Within PBE, Ga5PAs4 [#160] (remark: without LO-TO splitting) is found to have a highest phonon wavenumber at q = 0 (without LO–TO splitting) of 345 1/cm.
Within PET-OMAD-S (machine-learned potential), the lithium gallium sulfide LiGaS2 [#164] (remark: without LO-TO splitting) is found to have a highest phonon wavenumber at q = 0 (without LO–TO splitting) of 364 1/cm.
CaSc2CO2 [#139] was studied in SevenNet-0 (machine-learned potential) (remark: without LO-TO splitting), where its highest phonon wavenumber at q = 0 (without LO–TO splitting) equals 640 1/cm.
Within PET-OMAD-S (machine-learned potential), CdHgZn2S4 [P3m1] (remark: without LO-TO splitting) is found to have a highest phonon wavenumber at q = 0 (without LO–TO splitting) of 332 1/cm.
the calcium gallium aluminum antimonide Ca3GaAl2Sb [#44] was studied in PBE (remark: without LO-TO splitting), where its highest phonon wavenumber at q = 0 (without LO–TO splitting) equals 378 1/cm.
intermetallic Fe3Co2Pd [#65] was studied in MACE-MPA-0 (machine-learned potential) (remark: doubtful: it relaxed to a cell whose proportions differ from the given one's by over 8%; without LO-TO splitting), where its highest phonon wavenumber at q = 0 (without LO–TO splitting) equals 275 1/cm.
InGaSeTe [#160] was studied in LDA (remark: without LO-TO splitting), where its highest phonon wavenumber at q = 0 (without LO–TO splitting) equals 258 1/cm.
Within PBEsol, MoCoSi [F-43m] (remark: without LO-TO splitting) is found to have a highest phonon wavenumber at q = 0 (without LO–TO splitting) of 334 1/cm.
Within MACE-MPA-0 (machine-learned potential), the titanium chromium silicide TiCrSi2 [#44] (remark: without LO-TO splitting) is found to have a highest phonon wavenumber at q = 0 (without LO–TO splitting) of 337 1/cm.
Within PET-OMAD-S (machine-learned potential), Si3C2Ge [#44] (remark: without LO-TO splitting) is found to have a highest phonon wavenumber at q = 0 (without LO–TO splitting) of 753 1/cm.
Si5C3Ge2 [#5] was studied in PET-MAD-S 1.6 (machine-learned potential) (remark: without LO-TO splitting), where its highest phonon wavenumber at q = 0 (without LO–TO splitting) equals 713 1/cm.
the titanium molybdenum nitride TiMoN [#109] was studied in MACE-MPA-0 (machine-learned potential) (remark: without LO-TO splitting), where its highest phonon wavenumber at q = 0 (without LO–TO splitting) equals 528 1/cm.
Within LDA, the mercury zinc telluride Hg4ZnTe5 [#44] (remark: without LO-TO splitting) is found to have a highest phonon wavenumber at q = 0 (without LO–TO splitting) of 182 1/cm.
Within MACE-MPA-0 (machine-learned potential), the titanium niobium nitride Ti2NbN3 [#71] (remark: without LO-TO splitting) is found to have a highest phonon wavenumber at q = 0 (without LO–TO splitting) of 522 1/cm.
Sb2STe2 [R3m] was studied in PBE+D3(BJ) (remark: without LO-TO splitting), where its highest phonon wavenumber at q = 0 (without LO–TO splitting) equals 210 1/cm.
Within PBEsol, Ag2NiSn [P4/nmm] (remark: without LO-TO splitting) is found to have a highest phonon wavenumber at q = 0 (without LO–TO splitting) of 202 1/cm.
VReSi4 [C2/m] was studied in PET-OMat-S (machine-learned potential) (remark: without LO-TO splitting), where its highest phonon wavenumber at q = 0 (without LO–TO splitting) equals 455 1/cm.
Within PET-MAD-S 1.6 (machine-learned potential), the indium gallium phosphide In2Ga3P5 [#8] (remark: without LO-TO splitting) is found to have a highest phonon wavenumber at q = 0 (without LO–TO splitting) of 366 1/cm.
Within PBEsol, In5P3Sb2 [#119] (remark: without LO-TO splitting) is found to have a highest phonon wavenumber at q = 0 (without LO–TO splitting) of 299 1/cm.
Cu3Al4 [C2/m] was studied in PET-MAD-S 1.6 (machine-learned potential) (remark: without LO-TO splitting), where its highest phonon wavenumber at q = 0 (without LO–TO splitting) equals 371 1/cm.
IrPdGe2 [Pmc21] was studied in PBEsol (remark: without LO-TO splitting), where its highest phonon wavenumber at q = 0 (without LO–TO splitting) equals 267 1/cm.
Ti4CN3 [#12] was studied in SevenNet-0 (machine-learned potential) (remark: without LO-TO splitting), where its highest phonon wavenumber at q = 0 (without LO–TO splitting) equals 617 1/cm.
Within PBE+D3(BJ), a sheet of platinum sulfide PtS2 [#164] (number of layers: 2) (remark: without LO-TO splitting) is found to have a highest phonon wavenumber at q = 0 (without LO–TO splitting) of 338 1/cm.
Within r2SCAN+rVV10, the zirconium tin sulfide ZrSnS4 [#10] (remark: without LO-TO splitting) is found to have a highest phonon wavenumber at q = 0 (without LO–TO splitting) of 336 1/cm.